DFT results

hydroxylated α-cristobalite SiO2(101) (single silanols, 4.9 OH/nm²), N atom (in C9H27N3Sn; bonded to H, 2 C and Sn) of reacted Sn(iPr)(NMe2)3 (turned into C9H27N3Sn (with H2 from the slab, on O)), coverage = 0.61/nm2 by PBEsol ΔSCF on r2SCAN+rVV10 geometries (remark: not checked against measurements; other products may be lower) → core-level N 1s binding-energy shift (relative to N bonded to 2 C and Sn in gaseous Sn(iPr)(NMe2)3) 2.95 eV
β-silicon nitride, S_N, charge +1, on the N site with 3 Si at 1.73 Å, atom: N with 3 Si at 1.69 to 1.74 Å, 2.9 Å from the defect by PBEsol ΔSCF on r2SCAN geometries (remark: such values missed their lab check) → N 1s XPS chemical shift vs. the equivalent site in the defect-free crystal 0.64 eV, N 1s core-level shift with respect to the site-averaged pristine bulk value 0.73 eV